DFT results

Within GGA-PBEsol, Ir2Zn3 [P-3m1] is found to have a stiffness matrix element C44 of 33.64 GPa, a νH of 0.351, an isotropic aggregate VP of 4.307 km/s, an aggregate shear-wave velocity VS of 2.064 km/s and an elastic-constant Debye temperature TD of 277.5 K.
CaMgSi [P4/nmm] was studied in PET-OMAD-S (machine-learned potential), where its stiffness matrix element C44 equals 37.28 GPa, its νH equals 0.192, its isotropic aggregate VP equals 6.626 km/s, its aggregate shear-wave velocity VS equals 4.093 km/s and its elastic-constant Debye temperature TD equals 474.6 K.
Within MACE-MPA-0 (machine-learned potential), Hg2Be3S3Te2 [R3m] is found to have a stiffness matrix element C44 of 17.56 GPa, a νH of 0.346, an isotropic aggregate VP of 3.514 km/s, an aggregate shear-wave velocity VS of 1.703 km/s and an elastic-constant Debye temperature TD of 203.3 K.
Within PET-MAD-S 1.6 (machine-learned potential), TiCu2 [P4/nmm] is found to have a stiffness matrix element C44 of 87.26 GPa, a νH of 0.319, an isotropic aggregate VP of 5.204 km/s, an aggregate shear-wave velocity VS of 2.685 km/s and an elastic-constant Debye temperature TD of 377.7 K.
Sc3FeRh2 [P4/mmm] was studied in HSE03 (remark: doubtful), where its stiffness matrix element C44 equals 23.98 GPa, its νH equals 0.392, its isotropic aggregate VP equals 4.771 km/s, its aggregate shear-wave velocity VS equals 2.015 km/s and its elastic-constant Debye temperature TD equals 264.3 K.
Within MACE-MPA-0 (machine-learned potential), Pt2CuZn5 [I4/mmm] is found to have a stiffness matrix element C44 of 58.06 GPa, a νH of 0.354, an isotropic aggregate VP of 4.086 km/s, an aggregate shear-wave velocity VS of 1.941 km/s and an elastic-constant Debye temperature TD of 269.1 K.
ZrTi2S2Se4 [P3m1] was studied in HSE06+D3(BJ), where its stiffness matrix element C44 equals 22.35 GPa and its νH equals 0.196.
Nb2In [I4/mmm] was studied in SevenNet-0 (machine-learned potential), where its stiffness matrix element C44 equals 46.56 GPa, its νH equals 0.397, its isotropic aggregate VP equals 4.354 km/s, its aggregate shear-wave velocity VS equals 1.799 km/s and its elastic-constant Debye temperature TD equals 223.9 K.
BAl6P6As [R3m] was studied in PET-MAD-S 1.6 (machine-learned potential), where its stiffness matrix element C44 equals 44.88 GPa, its νH equals 0.254, its calculated Vickers hardness (empirical relation) equals 7.461 GPa, its isotropic aggregate VP equals 7.564 km/s, its aggregate shear-wave velocity VS equals 4.342 km/s and its elastic-constant Debye temperature TD equals 532.4 K.
Within Stillinger-Weber (force field), ordered Hg0.4Zn0.6Se0.8Te0.2 [R3m] is found to have a stiffness matrix element C44 of 21.15 GPa, a νH of 0.325, an isotropic aggregate VP of 3.821 km/s, an aggregate shear-wave velocity VS of 1.944 km/s and an elastic-constant Debye temperature TD of 219.1 K.
Within PET-MAD-S 1.6 (machine-learned potential), ordered NaGa0.5Al0.5O2 [I-4] is found to have a stiffness matrix element C44 of 62.49 GPa, a νH of 0.302, an isotropic aggregate VP of 6.094 km/s, an aggregate shear-wave velocity VS of 3.247 km/s and an elastic-constant Debye temperature TD of 465.6 K.
YIn3Cu4O8 [R-3m] was studied in GGA-PBEsol, where its stiffness matrix element C44 equals 16.23 GPa, its maximum zone-centre vibrational frequency of the computational cell equals 664.0 1/cm, its ΔH_mix relative to YCuO2 (R-3m) and InCuO2 (R-3m) equals 20.30 meV/atom, its νH equals 0.379, its isotropic aggregate VP equals 5.400 km/s and its aggregate shear-wave velocity VS equals 2.380 km/s.
Al3PAs2 [P6_3mc] was studied in PET-MAD-S 1.6 (machine-learned potential), where its stiffness matrix element C44 equals 34.65 GPa, its νH equals 0.255, its calculated Vickers hardness (empirical relation) equals 6.435 GPa, its isotropic aggregate VP equals 6.288 km/s, its aggregate shear-wave velocity VS equals 3.608 km/s and its elastic-constant Debye temperature TD equals 425.0 K.
TiAg5 [P4/mmm] was studied in MACE-MPA-0 (machine-learned potential), where its stiffness matrix element C44 equals 42.70 GPa, its νH equals 0.365, its isotropic aggregate VP equals 3.641 km/s, its aggregate shear-wave velocity VS equals 1.679 km/s and its elastic-constant Debye temperature TD equals 215.6 K.
CuGa3Bi2Se2 [P-4m2] was studied in PET-OMat-S (machine-learned potential), where its stiffness matrix element C44 equals 28.10 GPa, its νH equals 0.293, its isotropic aggregate VP equals 3.351 km/s, its aggregate shear-wave velocity VS equals 1.813 km/s and its elastic-constant Debye temperature TD equals 198.4 K.
AsSeCl [P3m1] was studied in PET-MAD-S 1.6+D3(BJ) (machine-learned potential), where its stiffness matrix element C44 equals 14.01 GPa and its νH equals 0.233.
B2AsP [P-4m2] was studied in PET-OMAD-S (machine-learned potential), where its stiffness matrix element C44 equals 139.2 GPa, its νH equals 0.179, its calculated Vickers hardness (empirical relation) equals 17.87 GPa, its isotropic aggregate VP equals 8.472 km/s, its aggregate shear-wave velocity VS equals 5.299 km/s and its elastic-constant Debye temperature TD equals 747.6 K.
Within PET-OMat-S (machine-learned potential), TiVCo2P2 [P-4m2] is found to have a stiffness matrix element C44 of 104.7 GPa, a νH of 0.263, an isotropic aggregate VP of 7.078 km/s, an aggregate shear-wave velocity VS of 4.014 km/s and an elastic-constant Debye temperature TD of 563.1 K.
AgCd2TlSe4 [I-42m] was studied in GGA-PBEsol, where its stiffness matrix element C44 equals 20.13 GPa, its νH equals 0.375, its isotropic aggregate VP equals 3.319 km/s, its aggregate shear-wave velocity VS equals 1.485 km/s and its elastic-constant Debye temperature TD equals 163.7 K.
Within PET-OMAD-S (machine-learned potential), Mo2RuCu [P4mm] is found to have a stiffness matrix element C44 of 46.87 GPa, a νH of 0.401, an isotropic aggregate VP of 5.533 km/s, an aggregate shear-wave velocity VS of 2.251 km/s and an elastic-constant Debye temperature TD of 315.2 K.
Within PET-OMat-S (machine-learned potential), MgLaPd2Al [I-4m2] is found to have a stiffness matrix element C44 of 16.95 GPa, a νH of 0.421, an isotropic aggregate VP of 3.898 km/s, an aggregate shear-wave velocity VS of 1.436 km/s and an elastic-constant Debye temperature TD of 176.1 K.
Ti5MoAu2 [P-4m2] was studied in PET-OMat-S (machine-learned potential), where its stiffness matrix element C44 equals 57.09 GPa, its νH equals 0.302, its isotropic aggregate VP equals 5.125 km/s, its aggregate shear-wave velocity VS equals 2.728 km/s and its elastic-constant Debye temperature TD equals 356.7 K.
Within PET-OMAD-S (machine-learned potential), CaAu2Al [R-3m] is found to have a stiffness matrix element C44 of 21.53 GPa, a νH of 0.310, an isotropic aggregate VP of 3.163 km/s, an aggregate shear-wave velocity VS of 1.659 km/s and an elastic-constant Debye temperature TD of 200.6 K.
Li2BaP2 [I4/mmm] was studied in PET-MAD-S 1.6 (machine-learned potential), where its stiffness matrix element C44 equals 48.09 GPa, its νH equals 0.148, its isotropic aggregate VP equals 5.364 km/s, its aggregate shear-wave velocity VS equals 3.448 km/s and its elastic-constant Debye temperature TD equals 415.9 K.